Calculations on the neutral point defect Cu_Po in Ba2CuPoO6 in Fm-3m, No. 225 (40-atom supercell) with r2SCAN+D3(BJ) yield a D(E) averaged from about 0.4 eV below to about 0.4 eV above EF of 0.375 states/eV per atom.
With r2SCAN meta-GGA, we obtain for NbPd14Zn in P4/mmm an a-axis length of 5.550 Å and a lattice constant c of 7.759 Å.
Calculations on the (110) facet of YHOSe in P2_1/m, No. 11 (thickness t = 12.5 Å) with SevenNet-0 (machine-learned potential) yield a surface energy γ of 0.7 J m⁻².
With HSE06 hybrid DFT, we obtain for CuAgMnSiS4 in I-4, No. 82 a net spin moment of 0.6 μB per atom.
With BEEF-vdW, we obtain for the (110) facet of ScHfIrCo in F-43m, No. 216 (thickness t = 6.7 Å) (remark: doubtful: it includes the strain energy of another functional's geometry) a surface energy γ of 1.9 J m⁻².
With HSE06 hybrid DFT, we obtain for Cl substituting for C in Ni3C in R-3c (25% Cl) a D(E) averaged from about 0.4 eV below to about 0.4 eV above EF of 0.348 states/eV per atom.
Calculations on Ti3Co4Al in Fmmm, No. 69 with DFT (PBEsol) yield a net spin moment of 0.3 μB per atom.
With r2SCAN meta-GGA, we obtain for the neutral point defect Ru_Sc (next to 1 Ga, 7 Ru and 6 Sc) in Sc4Ru3Ga in R-3m, No. 166 (32-atom supercell) a mean radial displacement of the defect's first coordination shell (positive outward) of -0.054 Å and a largest host-atom relaxation distance of 0.117 Å.